Crystal & Space group & Case & Theory & Remark & Result \\
\hline
In adatom on freestanding h-BN (monolayer) with a four-atom pore, made by removing one N and its three neighbours, with each of the 6 rim atoms capped by a single H & - & relaxed adsorption geometry & r²SCAN+rVV10 & - & atoms-in-molecules (AIM) charge on In 0.10 e; Hirshfeld moment on In 0.72 μ_B; total spin moment M_tot 1 μ_B; shortest In–H distance d_min 2.65 angstrom; shortest In–N distance d_min 3.19 angstrom; shortest In–B distance d_min 3.32 angstrom \\
amorphous ternary oxide containing gallium and zinc in a mole ratio of 2 to 1 & - & O atom (bonded to 1 Ga and 2 Zn at 1.82 to 1.99 Å) (the higher in coupling of 2 such), non-defective cell, melt-quench realization 1 & HSE06 on r²SCAN geometries & such values missed their lab check; a learned potential made the glass & oxygen-17 quadrupolar coupling C_Q 4.44 MHz \\
Si(GeH3)3–H species in the aqueous phase & - & starting structure, before any attack on the bond at the dash & ωB97M-V/SMD//B3LYP-D4 & - & Wiberg bond index (WBI) for the Si-H bond to the departing group 0.96; IAO atomic charge at the Si centre 0.14 e; intrinsic atomic orbital (IAO) charge of the departing hydrogen -0.10 e; HOMO energy -9.488 eV; LUMO level (possibly a diffuse orbital) 1.269 eV \\
bare p(2x2) Si(100) slab with buckled Si–Si dimers & - & band of the rock of CH3 bonded to Si (mixed with the antisymmetric Si-C stretch of CH3 bonded to Si; the 3rd highest in wavenumber of 3 such; 3 modes per cell) at the reacting site after the step SiMe3Cl → SiMe3* + Cl*, supercell cross-section 1.2 nm² & rev-vdW-DF2 & not checked against measurements; the product may have lower forms & IR intensity per cell with the field normal to the surface 0.4 km/mol \\
rock salt GaN with Er on 25% of the cation sites & - & stress-free, one quasi-random Ga36Er12N48 cell & r²SCAN+rVV10 & this method missed its lab check & energy referenced to the wurtzite polymorph 526.5 meV per formula unit \\
a-Si3N4 slab terminated by NH2 (4.3 nm⁻²) and NH (4.3 nm⁻²) & - & reaction Ru(tmm)(CO)3 → Ru(tmm)(CO)2* + CO (Ru(tmm)(CO)3 = tricarbonyl(trimethylenemethane)ruthenium) at a full inhibitor layer of butylamine (bound by BuNH2 → C4H11N*; 1.7 per nm²), simulation cell cross-section 1.16 nm² & HSE06-D3(BJ)//r²SCAN+rVV10 & not checked against measurements; its edge-sharing tetrahedra may be unusually reactive; one patch of a glass that a learned potential made; the reference layer relaxed to a lower form; the slab has a lower form & ΔE_rxn (separated reactants → adsorbed products) 0.23 eV; ΔE, separated reactants → separated products 0.33 eV \\
F + Hf system (two neutral atoms in free space) & - & lowest electronic state found, classical scattering, repulsive part of the potential, vs. center-of-mass energy & scalar-relativistic CCSD(T) & not checked against measurements & diffusion cross section at 100 eV 2.89 Å²; diffusion cross section at 300 eV 1.79 Å²; diffusion cross section at 1000 eV 0.955 Å²; diffusion cross section at 3000 eV 0.471 Å² \\
amorphous Ti42C17N41 with one added Ta atom & - & largest-void insertion with ionic relaxation, mean of the per-site values & RPBE on r²SCAN geometries & not checked against measurements; a learned potential made the glass & insertion energy relative to bulk Ta -0.08 eV \\
oxygen vacancy (V_O) in amorphous indium zinc oxide with In:Zn = 5:1 & - & N = 174 atoms, sample 6 & HISS & a learned potential made the glass; not checked against measurements; the highest saddle's energy is only estimated & long-range Em from the lowest-energy site in the +2 charge state 1.40 eV \\
Ga(CH3)3 + SiCl2 → Ga(SiCl2CH3)(CH3)2 (insertion, gas phase) & - & - & r²SCAN-D4//ωB97X-D3(BJ) & - & heat of reaction ΔH at 298 K -192.3 kJ mol⁻¹ \\
gas-phase electron-impact dissociative ionization GeOBr2 + e⁻ → GeOBr⁺ (rearranged) + Br + 2e⁻ & - & - & r²SCAN-D4//ωB97X-D3(BJ) & not checked against measurements & thermochemical onset at 0 K 11.89 eV \\
heazlewoodite-type nickel subselenide & - & cell and coordinates from the r²SCAN meta-GGA & r²SCAN + Boltzmann transport with a constant mean free path & not checked against measurements & [ρ(B) − ρ(0)]/ρ(0) (orbital, B ⊥ J, mean of three axes, Bλ = 100 T nm) 0.47 %; [ρ(B) − ρ(0)]/ρ(0) (orbital, B ⊥ J, mean of three axes, Bλ = 1000 T nm) 19 %; relative resistivity change from orbital motion in a longitudinal magnetic field, averaged over three axes at Bℓ = 100 T nm 0.14 %; relative resistivity change from orbital motion in a longitudinal magnetic field, averaged over three axes at Bℓ = 1000 T nm 5.1 % \\
the gas-phase dissociation NbF2Cl3⁺ → NbF2Cl2⁺ + Cl & - & - & ωB97M-V//ωB97X-D3(BJ) & not checked against measurements & dissociation energy at 0 K 0.59 eV \\
Al0.67Sc0.33N (wurtzite), B content 16.7% of cation sites & - & zero external stress, random alloy modelled by one Al24Sc16B8N48 SQS & LDA & not checked against measurements & a-axis lattice constant 3.199 angstrom; c-axis lattice parameter 4.766 angstrom \\
one Ir atom on free-standing monolayer 1H-MoSe2 with O in place of one Se of the upper face & - & where it lands from above, in a periodic sheet of 81 atoms & HSE06+rVV10 on r²SCAN+rVV10 geometries & - & energy of the highest occupied state referenced to the atom-side vacuum level -5.57 eV; LUMO energy relative to the vacuum level on the atom's side -4.28 eV \\
aluminium nitride (AlN) & P6_3mc & ordered substitutional alloy with Ge occupying 1/8 of the Al sites, hexagonal wurtzite, P3m1-symmetric Al7GeN8 cell with no net charge, stretched along [0001], free of lateral and shear stress & r2SCAN & run without spin, though a magnetic state lies lower at the highest stress & shortest Ge–N bond length at peak stress among bonds present in the unstrained crystal 1.94 angstrom; max. Ge-N interatomic distance at max. stress (zero-strain neighbor list) 2.94 angstrom; shortest Al–N bond length at peak stress among bonds present in the unstrained crystal 1.82 angstrom; max. Al-N interatomic distance at max. stress (zero-strain neighbor list) 2.35 angstrom \\